DFT results

* Mo2SSe3 (P3m1), (0001) plane strained biaxially by -3%: r2SCAN+D3(BJ) E_strained − E_unstrained 29.15 meV/atom, average in-plane stress (tensile positive) -8.078 GPa
* Zr5SSe9 (P3m1), (0001)-plane biaxial strain: -3%, cell clamped out of plane: HSE06+D3 (remark: doubtful: two programs disagree under rVV10) E_strained − E_unstrained 21.25 meV/atom